Q: What does HSE06 on r2SCAN geometries give for a Zn atom (bonded to 5 O; 3.04 Å from the defect) at interstitial H (charge -1; as H on metal; nearest metals Ga at 1.7 Å, Ga at 1.8 Å, Zn at 2.7 Å, Zn at 3.0 Å and Ga at 3.1 Å) in amorphous Ga-Zn-O with Ga:Zn = 2:1 (remark: such values missed their lab check; a learned potential made the glass; usually not the lowest form at this charge)?
A: The ⁶⁷Zn C_Q is 39.8 MHz.

Q: What does HSE06 on r2SCAN geometries give for a Zn atom (bonded to 4 O; 2.54 Å from the defect) at interstitial H (charge -1; as a hydroxyl; nearest metals Zn at 2.4 Å, Zn at 2.4 Å, Zn at 2.5 Å, Zn at 2.6 Å and Zn at 2.6 Å) in amorphous In-Zn-O with In:Zn = 1:5 (remark: such values missed their lab check; a learned potential made the glass; it may ionize in a larger cell; metals trap two of the electrons, and in HSE06 such forms are almost never as stable as charge +1; includes a lasting rearrangement of the glass)?
A: The ⁶⁷Zn C_Q is 18.4 MHz.

Task: estimate the DFT-r2SCAN result for a Zn atom (bonded to 5 O; 3.76 Å from the defect) at an O vacancy with one H 3.1 Å away (charge -1; as H on metal; the missing O was bonded to 1 In, 2 Ga and 1 Zn; the metals nearest to the vacant site are Zn at 1.6 Å, In at 2.0 Å, Ga at 2.3 Å, In at 3.2 Å and Ga at 3.4 Å) in amorphous InGaZnO$_{4}$ with a low mass density of 5.24 g cm⁻³ (remark: such values missed their lab check; a learned potential made the glass; it may ionize in a larger cell; metals trap two of the electrons, and in HSE06 such forms are almost never as stable as charge +1).
Answer: ⁶⁷Zn C_Q -23.9 MHz and quadrupolar asymmetry 0.83

Q: What does DFT-r2SCAN give for a Zn atom (bonded to 4 O; to 5 O without the defect; 2.50 Å from the defect) at an O vacancy (charge 0; the missing O was bonded to 1 In, 1 Ga and 1 Zn; nearest metals Ga at 1.5 Å, In at 1.8 Å, Zn at 2.5 Å, Ga at 3.3 Å and Ga at 3.5 Å) in amorphous InGaZnO_x (In/Ga/Zn molar ratio 1/4/1) (remark: such values missed their lab check; a learned potential made the glass; the sign means little, as η is near 1)?
A: The ⁶⁷Zn C_Q is 27.8 MHz and the quadrupolar asymmetry is 0.90.

Task: estimate the HSE06 on r2SCAN geometries result for a Zn atom (bonded to 4 O at 1.92 to 1.95 Å) in amorphous Ga-Zn-O with Ga:Zn = 5:1 (defect-free, melt-quenched sample 8) (remark: such values missed their lab check; a learned potential made the glass).
Answer: ⁶⁷Zn C_Q 13.2 MHz

Task: estimate the LAK on r2SCAN geometries result for a Zn atom (bonded to 4 O; 3.91 Å from the defect) (the higher in coupling of 2 such) at an O vacancy (charge +2; the missing O was bonded to 1 Ga and 3 Zn; nearest metals Ga at 2.1 Å, Zn at 2.3 Å, Zn at 2.4 Å, Zn at 2.5 Å and Zn at 3.2 Å) in amorphous Ga-Zn oxide (Ga:Zn = 1:2) (remark: such values missed their lab check; a learned potential made the glass).
Answer: ⁶⁷Zn C_Q 27.2 MHz

Q: What does HSE06 on r2SCAN geometries give for a Zn atom (bonded to 4 O at 1.88 to 2.07 Å) in amorphous In-Zn-O with In:Zn = 1:2 (defect-free, melt-quenched sample 4) (remark: such values missed their lab check; a learned potential made the glass)?
A: The ⁶⁷Zn C_Q is 31.0 MHz.

Q: What does LAK on r2SCAN geometries give for a Zn atom (bonded to 4 O; 3.52 Å from the defect) at an O vacancy holding one H (charge +1; as H on metal; the missing O was bonded to 2 Ga and 1 Zn; nearest metals Ga at 1.8 Å, Ga at 1.9 Å, Zn at 2.6 Å, Zn at 2.9 Å and Ga at 3.3 Å) in amorphous Ga-Zn-O with Ga:Zn = 1:1 (remark: such values missed their lab check; a learned potential made the glass)?
A: The ⁶⁷Zn C_Q is -17.4 MHz.

Q: What does DFT-r2SCAN give for a Zn atom (bonded to 4 O at 1.89 to 2.15 Å) in amorphous InGaZnO_x (In/Ga/Zn molar ratio 2/1/3) (defect-free, melt-quenched sample 7) (remark: such values missed their lab check; a learned potential made the glass)?
A: The ⁶⁷Zn C_Q is -25.5 MHz and the quadrupolar asymmetry is 0.62.

Task: estimate the HSE06 on r2SCAN geometries result for a Zn atom (bonded to 4 O; 3.60 Å from the defect) at an O vacancy with one H 2.9 Å away (charge -1; as H on metal; the missing O was bonded to 4 Zn; the metals nearest to the vacant site are Zn at 1.1 Å, Zn at 1.6 Å, Zn at 2.2 Å, Zn at 3.2 Å and Zn at 3.3 Å) in amorphous In-Ga-Zn oxide (In:Ga:Zn = 1:1:4) (remark: such values missed their lab check; a learned potential made the glass; metals trap two of the electrons, and in HSE06 such forms are almost never as stable as charge +1; includes a lasting rearrangement of the glass; the sign means little, as η is near 1).
Answer: ⁶⁷Zn C_Q 28.2 MHz

Q: What does LAK on r2SCAN geometries give for a Zn atom (bonded to 3 O and 1 H; to 4 O without the defect; 1.93 Å from the defect) at an O vacancy holding two H (charge 0; as two H on metals; the missing O was bonded to 1 In and 3 Zn; nearest metals In at 2.0 Å, Zn at 2.1 Å, Zn at 2.1 Å, Zn at 2.3 Å and In at 3.3 Å) in amorphous In-Zn-O with In:Zn = 1:3 (remark: such values missed their lab check; a learned potential made the glass)?
A: The ⁶⁷Zn C_Q is 29.4 MHz.

Task: estimate the HSE06 on r2SCAN geometries result for a Zn atom (bonded to 4 O at 1.90 to 2.04 Å) in amorphous In-Ga-Zn oxide (In:Ga:Zn = 2:1:2) (defect-free, quenched sample 5) (remark: such values missed their lab check; a learned potential made the glass).
Answer: ⁶⁷Zn C_Q 30.4 MHz

Q: What does DFT-r2SCAN give for a Zn atom (bonded to 4 O; 2.62 Å from the defect) at interstitial H (charge -1; as a hydroxyl; nearest metals Zn at 2.5 Å, Zn at 2.6 Å, In at 2.7 Å, In at 2.8 Å and In at 3.1 Å) in amorphous In-Ga-Zn oxide (In:Ga:Zn = 1:3:6) (remark: such values missed their lab check; a learned potential made the glass; metals trap two of the electrons, and in HSE06 such forms are almost never as stable as charge +1)?
A: The ⁶⁷Zn C_Q is -13.5 MHz and the quadrupolar asymmetry is 0.69.

Q: What does DFT-r2SCAN give for a Zn atom (bonded to 3 O and 1 H; to 4 O without the defect; 1.78 Å from the defect) at an O vacancy with one H 2.2 Å away (charge -1; as H on metal; the missing O was bonded to 2 In and 1 Zn; the metals nearest to the vacant site are In at 1.6 Å, In at 1.8 Å, Zn at 2.3 Å, In at 3.2 Å and In at 3.3 Å) in amorphous In-Zn-O with In:Zn = 1:1 (remark: such values missed their lab check; a learned potential made the glass; the structure isn't a minimum in HSE06; it may ionize in a larger cell; metals trap two of the electrons, and in HSE06 such forms are almost never as stable as charge +1)?
A: The ⁶⁷Zn C_Q is 29.8 MHz and the quadrupolar asymmetry is 0.62.

Q: What does DFT-r2SCAN give for a Zn atom (bonded to 5 O; to 4 O without the defect; 2.48 Å from the defect) at interstitial H (charge +1; as a hydroxyl; nearest metals Zn at 2.5 Å, Zn at 2.6 Å, Zn at 2.6 Å, Zn at 2.7 Å and Zn at 2.7 Å) in amorphous Ga-Zn oxide (Ga:Zn = 1:5) (remark: such values missed their lab check; a learned potential made the glass; includes a lasting rearrangement of the glass; the sign means little, as η is near 1)?
A: The ⁶⁷Zn C_Q is -6.8 MHz and the quadrupolar asymmetry is 0.90.

Task: estimate the HSE06 on r2SCAN geometries result for a Zn atom (bonded to 4 O; 3.19 Å from the defect) at an O vacancy holding one H (charge +1; as H on metal; the missing O was bonded to 2 In and 1 Ga; nearest metals In at 1.9 Å, In at 2.1 Å, Ga at 2.8 Å, Zn at 3.3 Å and Ga at 3.4 Å) in amorphous In-Ga-Zn oxide (In:Ga:Zn = 1:3:2) (remark: such values missed their lab check; a learned potential made the glass).
Answer: ⁶⁷Zn C_Q 30.2 MHz

Q: What does DFT-r2SCAN give for a Zn atom (bonded to 5 O at 1.97 to 2.45 Å) in amorphous InGaZnO_x (In/Ga/Zn molar ratio 1/1/2) (defect-free, melt-quenched sample 7) (remark: such values missed their lab check; a learned potential made the glass)?
A: The ⁶⁷Zn C_Q is 17.0 MHz and the quadrupolar asymmetry is 0.80.

Q: What does HSE06 on r2SCAN geometries give for a Zn atom (bonded to 4 O; 2.97 Å from the defect) at interstitial H (charge -1; as H on metal; nearest metals In at 1.8 Å, In at 2.1 Å, In at 2.4 Å, Zn at 3.0 Å and Zn at 3.1 Å) in amorphous In-Zn oxide (In:Zn = 2:1) (remark: such values missed their lab check; a learned potential made the glass; usually not the lowest form at this charge)?
A: The ⁶⁷Zn C_Q is 27.9 MHz.

Task: estimate the LAK on r2SCAN geometries result for a Zn atom (bonded to 5 O; 3.54 Å from the defect) at interstitial H (charge -1; as H on metal; nearest metals Zn at 1.7 Å, In at 1.9 Å, Zn at 2.2 Å, Zn at 3.3 Å and Zn at 3.3 Å) in amorphous InGaZnO_x (In/Ga/Zn molar ratio 5/1/6) (remark: such values missed their lab check; a learned potential made the glass; usually not the lowest form at this charge).
Answer: ⁶⁷Zn C_Q -9.2 MHz